First-principles data

- tetragonal In6ScY (#123): LDA volume per atom 22.2 Å³/atom
- monoclinic AgAuPt7Pd2 (#8): PBEsol volume per atom 15.2 Å³/atom